## rutile GeO2 (P42/mnm), Al on Ge's site next to N on O's site, charge +4, C1 symmetry, local vibrational mode: the 3rd highest of 4 found about its light atoms, mainly a stretch of O-Al
r2SCAN results
remark: its lab check passed, but had no case like this; the defect has a further local mode, which wasn't calculated; further local modes may be missing
¹⁶O → ¹⁸O isotope shift of the harmonic frequency for an O atom 1.70 Å from the defect Al atom: -27.6 cm⁻¹

## HfO2 (hafnium oxide) (Pca21), nearest-neighbor C_O–N_O pair, charge -1, at a 4-fold site of O, C1 symmetry, local vibrational mode: the only one, mainly a stretch of Hf-C
r2SCAN results
remark: its lab check passed, but had no case like this; may lie within the host's longitudinal optical band
change in harmonic vibrational frequency on ¹⁵N labelling of the ¹⁴N atom of the defect: -4.1 cm⁻¹
¹⁶O → ¹⁸O isotope shift of the harmonic frequency for a nearby O atom: -3.2 cm⁻¹

## wurtzite gallium nitride (P63mc), nearest-neighbor B_Ga–Li_Ga pair, charge -2, C1 symmetry, local vibrational mode: the 8th highest of 8 found about its light atoms, in a phonon gap
r2SCAN results
remark: its lab check passed, but had no case like this; further local modes may be missing
¹¹B→¹⁰B isotope shift of the harmonic frequency for the defect's B atom: 1.8 cm⁻¹
isotopic shift in harmonic frequency on replacing ¹⁴N with ¹⁵N at a site 1.55 Å from the defect's B: -5.0 cm⁻¹

## fluorite calcium fluoride, nearest-neighbor O_F–F_i pair, charge 0, C3v symmetry, local vibrational mode: the only one found about its light atoms, mainly a stretch of F-O
r2SCAN results
remark: the ground state's spin is unsure; the defect has a further local mode, which wasn't calculated
harmonic ¹⁶O → ¹⁸O isotope shift for the defect O atom: -27.7 cm⁻¹

## hexagonal lanthanum oxide, nearest-neighbor Y_La–O_i pair, charge -2, at a 4-fold site of O, C1 symmetry, local vibrational mode: the only one, mostly of atoms other than the defect's O
r2SCAN results
remark: its lab check passed, but had no case like this; the structure may be metastable in r2SCAN
harmonic ¹⁶O → ¹⁸O isotope shift for the defect O atom: -1.2 cm⁻¹
Δω_harm (¹⁶O → ¹⁸O, one O at 2.72 Å from the defect O): -13.8 cm⁻¹